ωB97M-V//ωB97X-D3(BJ) run on gaseous TaClBr2, name: dibromochlorotantalum (remark: a ground state's spin is unsure) finished: weight of Ta-centered 5d orbitals in the vertical-ionization hole orbital = 75 %, weight of Br-centered 4p orbitals in the vertical-ionization hole orbital = 21 %, fraction of the vertically ionized orbital outside the occupied free-atom shells = 4 %, rms radius of the hole orbital for vertical ionization = 1.6 Å
PBEsol + Landauer transport run on Ti on the Al site at the Σ3 (112)[1-10] symmetric tilt grain boundary of CsCl-type RuAl, 2.29 solutes per nm² of boundary (remark: the same calculation in r2SCAN missed its lab check on pure metals' clean boundaries; may not be converged) finished: excess specific resistance relative to the clean boundary = 0.026 fΩ m², Sharvin-corrected specific resistance = 0.648 fΩ m², ⟨R⟩, average electron reflection probability = 47.0 %, area-normalized Landauer conductance = 0.7251 ×10¹⁵ S/m²
r²SCAN+rVV10 run on superlattice of alternating (111) layers of perovskite SrTiO3 and SrHfO3, 3:1 cation layers per repeat, no external stress (remark: not checked against measurements) finished: energy measured from the phase-separated perovskites 0.75 SrTiO3 + 0.25 SrHfO3 = 54.9 meV per formula unit
scalar-relativistic r²SCAN run on two-atom system of uncharged Mn and W in free space, lowest electronic state found, interaction energy divided by the bare nuclear Coulomb repulsion (remark: not checked against measurements) finished: screening function at an interatomic distance of 0.7 Å = 0.0177, screening function at an interatomic distance of 0.8 Å = 0.0112, screening function at an interatomic distance of 0.9 Å = 0.00714
r²SCAN with HSE06 band edges + a polaron self-interaction correction run on BN [F-43m], Si on N's site (remark: may be too deep; the host's gap may be too narrow; this method missed its lab check) finished: acceptor level (0/1-) above E_v = 3.08 eV, acceptor level (0/1-) below E_c = 2.71 eV
r²SCAN+rVV10 run on (001) CuCl2 surface, reaction Cu* + pyridine(g) → Cu(py)* (py = pyridine) at a top Cu atom (originally bonded to 4 Cl), surface unit cell of 1.67 nm² (remark: not checked against measurements; a lower magnetic state may exist; a state may be metastable) finished: ΔE_rxn for the ligand-uptake step = -0.33 eV
PBEsol on HSE06 geometries run on monoclinic HfO2, Hf_i center, charge -1, spin 1/2, about C1 symmetry, nucleus: Hf with 7 O at 2.04 to 2.25 Å, 5.16 Å from the atom with the most spin finished: integrated spin magnetization in the atom's Voronoi volume = 0.015 electrons
r²SCAN (VASP) run on SiC [P63mc], In on Si's site at the triple Shockley stacking fault (5,3) on (0001), 4H polytype, Zhdanov numbers counted towards the Si face, charge -1 (remark: not checked against measurements; uncertain by about 0.01 eV from the potential step across the fault) finished: segregation energy (on the site nearest the fault plane, negative if bound, from the bulk's hexagonal site, from the side of the polar fault on which the guest's energy is lower) = 0.144 eV, segregation energy (on the lowest site near the fault, negative if bound, from the bulk's hexagonal site, from the side of the polar fault on which the guest's energy is lower) = 0.059 eV
scalar-relativistic r²SCAN run on two-atom system of uncharged Ta and Ir in free space, putative electronic ground state finished: ε_HOMO(R = 1 Å) = -4.44 eV, ε_HOMO(R = 1.1 Å) = -4.27 eV, ε_HOMO(R = 1.2 Å) = -4.23 eV, ε_HOMO(R = 1.3 Å) = -3.97 eV, ε_HOMO(R = 1.4 Å) = -3.85 eV, ε_HOMO(R = 1.5 Å) = -3.91 eV
DFT-r2SCAN run on amorphous phase of In-Ga-Zn-O with 3:1:2 cation stoichiometry, O atom (bonded to 3 In and 1 Ga; 2.98 Å from the defect) at interstitial H (charge -1; as H on metal; nearest metals Ga at 1.7 Å, In at 1.9 Å, Zn at 2.2 Å, Ga at 3.0 Å and In at 3.4 Å) (remark: such values missed their lab check; a learned potential made the glass; the structure isn't a minimum in HSE06; usually not the lowest form at this charge) finished: NQCC C_Q for ¹⁷O = 2.84 MHz, electric-field-gradient (EFG) asymmetry η = 0.44
BEEF-vdW on rescaled rev-vdW-DF2 geometries run on Mo in place of one Ta atom 4.2 Å below the Si-terminated TaSi2(10-12) surface (remark: the same calculation in rev-vdW-DF2 missed its lab check on pure metals) finished: formation energy of substitutional Mo on the Ta site (referenced to the elemental solids) = 0.15 eV
ωB97M-V/C-PCM//B3LYP-D4 with no outer waters and a literature proton hydration energy run on the aqueous half-reaction [Ir(NH3)3(H2O)3]⁴⁺ + e⁻ ⇌ [Ir(NH3)3(H2O)3]³⁺ (remark: the same calculation in ωB97M-V/SMD missed its lab check) finished: E° vs SHE = 3.93 V
harmonic transition-state theory on RPBE//rev-vdW-DF2 run on surface reaction SiCl4_ads → SiCl3_ads + Cl_ads on NiSi(111), Ni/Si termination finished: log₁₀(k_−1/s⁻¹), reverse step, per site with θ = 1 for each reacting adsorbate, T = 300 °C = -5.8, log10 of the probability of reaction per surface impingement from the gas at 300 °C = -12.9
HSE06 + Boltzmann transport with a constant relaxation time run on Pd5ZnSe [P4/mmm], r2SCAN structure (remark: the same calculation in r2SCAN missed its lab check on Hall coefficients for a constant mean free path; a component's sign depends on the scattering that is assumed) finished: ordinary Hall effect (OHE) coefficient in a weak a-axis magnetic field at 295 K (negative for electrons) = 7.07 ×10⁻¹⁰ m³/C, low-field ordinary R_H (295 K, H ∥ c) = 3.31 ×10⁻¹⁰ m³/C, orientation-averaged normal Hall coefficient at 295 K (low field, negative for n-type conduction) = 5.82 ×10⁻¹⁰ m³/C
DFT-HSE06 run on ordinary Si–Si bond in the vicinity of the interface of nitrided SiO2 with (001) silicon, 1.2 Å into the Si from interface 1, total charge 0, reaction: Si-Si + H2 → Si-H + H-Si (remark: one path at one site in one model; not checked against measurements) finished: barrier for the forward reaction = 2.22 eV, back-reaction barrier, E_b,rev = 1.25 eV, total-energy change from initial to final state = 0.97 eV
DFT-PBEsol run on wurtzite ZnO with Cd on 41.7% of the cation sites, stress-free, one quasi-random Zn28Cd20O48 cell, lowest unconstrained path found for polarization reversal in 48 formula units (remark: not checked against measurements) finished: ferroelectric switching energy barrier = 47.7 meV per formula unit
HSE06 on r²SCAN+rVV10 geometries run on a 4-layer stack of MoS2 in AbA BcB AbA BaB stacking, sites lettered from the bottom, anions in capitals (remark: not checked against measurements) finished: calculated E_g = 1.54 eV
optB88-vdW//r²SCAN+rVV10 run on methylated amorphous SiO2 (a model of SiOCH), with 2.8 Si-CH3 and 1.4 OH per nm², (benzene)(1,3-cyclohexadiene)ruthenium adsorbed on a full inhibitor layer of acetic acid (bound by AcOH + OH* → C2H3O2* + H2O; 0.7 per nm²), 1.45 nm² cell (remark: not checked against measurements; one patch of a glass that a learned potential made; the slab may have a lower form) finished: energy change on adsorption of the intact molecule (negative if bound) = -0.79 eV
r²SCAN+rVV10//rev-vdW-DF2 run on SiO surface species on a CoSi2(111) slab with silicon termination (remark: the same calculation in rev-vdW-DF2 missed its lab check) finished: adsorption energy E_ads (negative = bound) = -2.85 eV, reaction energy to form it from the gases H2O, SiH4 and H2 = -1.09 eV
harmonic transition-state theory on optB88-vdW//rev-vdW-DF2 run on reaction Ru(chd)* → Ru* + chd* on Ru(10-15), chd: 1,3-cyclohexadiene (remark: the same calculation in rev-vdW-DF2 missed its lab check on barriers) finished: log10 of the forward rate constant in s⁻¹ at 200 °C = 7.5, log10 of the forward rate constant in s⁻¹ at 300 °C = 8.5, log10 of the forward rate constant in s⁻¹ at 400 °C = 9.2, log₁₀(k_−1/s⁻¹), reverse step, per site with θ = 1 for each reacting adsorbate, T = 300 °C = 7.9
PBE0-D3(BJ) on r²SCAN+rVV10 geometries run on hydrogenated amorphous silicon nitride (SiN:H) with 20% H (modelled as Si44N62H26), reaction Si-H + CH3OH → Si-OCH3 + H2 of one molecule with one Si-H bond, at one 1.47 Å bond picked for a low transition state, with the attacked Si bonded to 1 H and 3 N, and the leaving H to 1 Si (remark: barely checked against measurements; the glass is a bond-switching model; probably about 0.2 eV too low, to judge by coupled cluster on molecules) finished: E(TS) − E(free molecule) − E(empty glass) = 1.08 eV, activation barrier ΔE‡ referenced to the molecule's most stable precursor state at the bond = 2.02 eV
binary-encounter-Bethe (BEB) theory on Hartree-Fock orbitals with an ωB97M-V threshold run on gaseous Ru(Me-amd), name: (N,N'-dimethylacetamidinato)ruthenium (remark: not checked against measurements; its ionization threshold is unsure; Hartree-Fock's electronic state may differ from DFT's; a ground state's spin is unsure) finished: total cross section for ionization by electron impact at 50 eV = 20.8 Å², total cross section for ionization by electron impact at 70 eV = 21.8 Å², total cross section for ionization by electron impact at 100 eV = 21.3 Å², total cross section for ionization by electron impact at 200 eV = 17.0 Å², total cross section for ionization by electron impact at 500 eV = 10.1 Å², total cross section for ionization by electron impact at 1000 eV = 6.11 Å²
r²SCAN with semicore states run on amorphous phase of In-Ga-Zn-O with 5:1:6 cation stoichiometry, O atom (bonded to 1 In and 3 Zn at 1.98 to 2.21 Å), defect-free, melt-quenched sample 1 (remark: such values missed their lab check; a learned potential made the glass) finished: NQCC C_Q for ¹⁷O = 3.36 MHz
LDA on r²SCAN+rVV10 geometries run on Zr in place of Hf at the 180° domain wall on (100) in polar orthorhombic (Pca21) HfO2, with the tetragonal pattern kept and the polar layers in register, charge 0, defect at (0.5, 0, 0.5) of the non-polar parent's cell, one defect per 51 Å² of wall (remark: not checked against measurements; the fixed cell favours places midway through a step) finished: energy of attraction between the defect and the domain wall (negative if they repel) = 0.002 eV
r²SCAN ΔSCF on r²SCAN+rVV10 geometries run on hydroxylated α-Al2O3(0001) surface with 15.3 bridging OH groups per nm², C atom (in C13H17HfO; bonded to 3 H and C; C-C 1.49 Å) of the adsorbed product of the step O-H* + Hf(MeCp)2Me(OMe) → O-Hf(MeCp)2(OMe)* + CH4, θ = 0.73 nm⁻² (remark: not checked against measurements; the product may have lower forms) finished: core-level C 1s binding-energy shift (relative to C bonded to 3 H and C in gaseous Hf(MeCp)2Me(OMe)) = -1.93 eV, initial-state part of the C 1s shift (relative to C bonded to 3 H and C in gaseous Hf(MeCp)2Me(OMe)) = -1.20 eV, final-state (screening) part of the C 1s shift (relative to C bonded to 3 H and C in gaseous Hf(MeCp)2Me(OMe)) = -0.73 eV
DFT-r2SCAN run on Ti2CN [I4_1/amd], interstitial H diffusion, at the highest saddle for diffusion in three dimensions, H next to 2 C and 4 Ti and 2 N finished: H Bader charge = -0.14 e, volume of the H atom's Bader basin = 2.6 Å³
CCSD(T)//ωB97X-D3(BJ) run on gaseous CrO2Me2, name: dimethyldioxochromium (remark: not checked against measurements) finished: adiabatic electron affinity = 2.42 eV
RPBE run on Si DB backed by three Si atoms near the Si(001)/Al2O3 interface, 0.5 Å into the Si from interface 2, the lower (001) face of Si against Al2O3, total charge 0, reaction: Si• + H2 → Si-H + H (remark: one path at one site in one model; the released atom ends up bonded, not free; the same calculation in HSE06 missed its lab check) finished: barrier for the forward reaction = 1.07 eV, back-reaction barrier, E_b,rev = 0.93 eV, total-energy change from initial to final state = 0.14 eV
LAK on r²SCAN geometries run on amorphous phase of In-Ga-Zn-O with 4:2:3 cation stoichiometry, Ga atom (bonded to 4 O; 3.78 Å from the defect) (the higher in coupling of 2 such) at an O vacancy (charge 0; the missing O was bonded to 2 In and 1 Ga; nearest metals Ga at 1.4 Å, In at 1.8 Å, In at 2.3 Å, Zn at 2.7 Å and Zn at 3.4 Å) (remark: such values missed their lab check; a learned potential made the glass) finished: C_Q (e²qQ/h) of ⁷¹Ga = 17.8 MHz
DD-RSH-CAM run on ZnInGaO4 [R3m], Ba on Ga's site (remark: a lower state may be missing; the carriers may be the host's own; a charge may not be stable; the host's gap may be too wide; this method missed its lab check) finished: donor level (1+/0) above E_v = 0.23 eV, donor level (1+/0) below E_c = 4.24 eV
r²SCAN + T-matrix and Boltzmann transport run on wurtzite AlN, substitutional bismuth on the aluminum site, charge state 0, defect concentration 1×10²⁰ cm⁻³, orientational average (remark: this method missed its lab check) finished: phonon thermal conductivity at 200 K = 113 W/m·K, phonon thermal conductivity at 400 K = 82.5 W/m·K, phonon thermal conductivity at 600 K = 63.7 W/m·K
DFT-r2SCAN run on amorphous phase of In-Ga-Zn-O with 2:2:1 cation stoichiometry, O atom (bonded to 2 In and 2 Ga; 3.33 Å from the defect) at interstitial H (charge -1; as a hydroxyl; nearest metals Ga at 2.4 Å, Zn at 2.6 Å, Zn at 2.6 Å, In at 2.8 Å and Ga at 2.9 Å) (remark: such values missed their lab check; a learned potential made the glass; it may ionize in a larger cell; metals trap two of the electrons, and in HSE06 such forms are almost never as stable as charge +1) finished: NQCC C_Q for ¹⁷O = -2.26 MHz, electric-field-gradient (EFG) asymmetry η = 0.87